{"formula": "D022 NbAl3", "case": "tetragonal D0_22-ordered, space group I4/mmm (No. 139)", "xc": "r2SCAN", "remark": "not checked against measurements", "a-axis Drude plasma energy squared [eV²]": 2.52, "(ħω_p,c)² [eV²]": 2.96}
{"formula": "Ni + Pd system (two neutral atoms in free space)", "case": "lowest state found, referenced to the free atoms", "xc": "scalar-relativistic Hartree-Fock", "remark": "not checked against measurements", "energy relative to the separated atoms at R = 1.3 Å [eV]": 35.52, "energy relative to the separated atoms at R = 1.4 Å [eV]": 23.27, "energy relative to the separated atoms at R = 1.5 Å [eV]": 14.96, "energy relative to the separated atoms at R = 1.6 Å [eV]": 9.505, "energy relative to the separated atoms at R = 1.8 Å [eV]": 3.514, "energy relative to the separated atoms at R = 2 Å [eV]": 0.996}
{"formula": "aqueous cleavage of the Si-F bond of Si(OSiH3)(OH)2-F (a cluster model of fluorinated SiO2) by acid hydrolysis with H3O⁺", "case": "3 extra explicit H2O, [etchant] = 1 M, associative pathway", "xc": "ωB97M-V/C-PCM//B3LYP-D4", "remark": "this method missed its lab check; the change with temperature is unreliable; probably too high, as the hydronium must stay beside the bond", "log10 of the reaction rate per bond in 1/s from the Eyring equation at 80 °C with 1 M etchant": -5.7, "log10 of the reaction rate per bond in 1/s from the Eyring equation at 160 °C with 1 M etchant": -4.3}
{"formula": "an adlayer of CN on Si-terminated NiSi2(111)", "case": "1.15 nm² cell", "xc": "RPBE//rev-vdW-DF2", "remark": "not checked against measurements; the surface itself rearranges; at best metastable in rev-vdW-DF2; lies above a mixture of thinner and denser layers in rev-vdW-DF2; may be far too high, as forms that rebuild the surface were set aside", "adlayer energy of formation normalized per adsorbate, 13.0 adsorbates per nm², reference gases CH4, NH3 and H2 [eV]": 3.62, "adlayer energy of formation normalized per adsorbate, 13.9 adsorbates per nm², reference gases CH4, NH3 and H2 [eV]": 3.61}
{"formula": "free-standing (111) slab of polar orthorhombic (Pca21) HfO2 with 2 cation layers", "case": "polar axis ∥ c, bare, relaxed in-plane cell, as-cut areas, +/− faces defined by as-cut P", "xc": "r²SCAN+rVV10", "remark": "not checked against measurements; the film left that phase as it relaxed, and what it became depends on the search", "⟨M–O⟩ bond length of 3-coordinated O at the negative polar (P⁻) termination [Å]": 2.11, "average net Bader charge of O with 3 cation neighbors at the P− surface [e]": -1.31, "⟨M–O⟩ bond length of 4-coordinated O at the negative polar (P⁻) termination [Å]": 2.16, "average net Bader charge of O with 4 cation neighbors at the P− surface [e]": -1.34}
{"formula": "reaction cyclo[C(CH2CH3)CH2CH2CHCH]* → EtCpH* + H* on Si-terminated CoSi2(111)", "case": "EtCpH: 1-ethylcyclopentadiene", "xc": "RPBE//rev-vdW-DF2", "forward activation barrier from the adsorbed reactant [eV]": 1.08}
{"formula": "L10 ZnPt", "case": "structure optimized with r2SCAN", "xc": "r²SCAN with spin–orbit coupling + Boltzmann transport with a constant mean free path", "remark": "the same calculation in r2SCAN missed its lab check", "apparent carrier density 1/(e·abs(⟨R_H⟩)) at 295 K [×10²² cm⁻³]": 5.53, "295 K Hall mobility per nm of MFP [cm²/Vs]": 1.02}
{"formula": "bare ruthenium(0001)", "case": "reaction [C5H6O2]H* + Ta(NMe2)5 → [C5H6O2]Ta(NMe2)4* + HNMe2 (Ta(NMe2)5 = pentakis(dimethylamido)tantalum) at a full inhibitor layer of acetylacetone (enol) (bound by Hacac → C5H7O2* + ½ H2; 2.5 per nm²), A = 1.57 nm² per cell", "xc": "optB88-vdW//r²SCAN+rVV10", "remark": "not checked against measurements", "reaction energy before product desorption, relative to the separated reactants [eV]": -1.51, "ΔE, separated reactants → separated products [eV]": -0.84}